a bilayer of GaSe-type GaInS2 (S-In-Ga-S from the bottom) on ZrS2 with its upper layer shifted 5/12 of the cell's long diagonal from AbC CbbC stacking (bottom-up site labels, anion sites upper case, layers lattice-matched by strain, AbC AccA located at 1/3) was studied in r2SCAN+rVV10 (remark: not checked against measurements), where its energy relative to AbC AccA stacking equals 9.23 meV per unit cell, its vertical separation between the closest atomic planes of neighboring layers equals 3.103 Å and its out-of-plane potential difference (top minus bottom, in vacuum) equals 427.7 mV.